DFT results

Ag4Al3 in P1 | HSE06 hybrid DFT | density of states N(E) averaged over approximately EF ± 0.4 eV: 0.262 states/eV per atom